First-principles data

We ran DFT (r2SCAN) on Au4Al in #229 and found that its formation energy is 0.0 eV/atom. We ran DFT (r2SCAN) on LaIr2P2 in P4/nmm and found that its formation energy is -1.1 eV/atom. We ran DFT-PBE on La3Nd2Sb3 in #193 and found that its formation energy is -1.0 eV/atom. When Tb2CuGe4O12 in #2 is calculated with DFT (r2SCAN), the formation energy is -2.3 eV/atom.